## YPd4Sb2 in P42/mnm, neutral Y-on-Sb antisite, 28-atom cell
r2SCAN meta-GGA results
electronic DOS in a window of about ±0.4 eV centered on the Fermi energy: 0.446 states/eV per atom

## TiNbWAl5 in P4/mmm, Ge substituting for Al (next to 6 Al, 2 Nb, 2 Ti and 2 W), 1 in 20
r²SCAN+SOC results
electronic DOS in a window of about ±0.4 eV centered on the Fermi energy: 0.526 states/eV per atom

## Zr₄BN₂ in P2₁/m
r²SCAN+D3(BJ)-ATM+SOC results
electronic DOS in a window of about ±0.4 eV centered on the Fermi energy: 0.396 states/eV per atom

## Co₃CuY₂Ge₄ in P4̄m2, neutral B interstitial (Bᵢ), 30-atom supercell
r2SCAN meta-GGA results
electronic DOS in a window of about ±0.4 eV centered on the Fermi energy: 0.542 states/eV per atom
spin polarization near the Fermi level: -6.64 %
maximum spin magnetic moment on a single atom: 1.503 μ_B

## In₂Mg₄N in I4₁/amd, neutral missing Mg atom (VMg) (11-fold site), 28-atom supercell
optB88-vdW results
electronic DOS in a window of about ±0.4 eV centered on the Fermi energy: 0.268 states/eV per atom

## Ni₂Si₃ in P6₃/mmc, Pt-on-Ni substitution (PtNi), substitution level 1/12
OFR2 results
electronic DOS in a window of about ±0.4 eV centered on the Fermi energy: 0.275 states/eV per atom

## Sn₄AgPt₂ in R3̄m, neutral O interstitial (Oᵢ), 28-atom supercell
r2SCAN meta-GGA results
electronic DOS in a window of about ±0.4 eV centered on the Fermi energy: 0.300 states/eV per atom

## D022 TaPd3 in I4/mmm
MS1 results
electronic DOS in a window of about ±0.4 eV centered on the Fermi energy: 0.373 states/eV per atom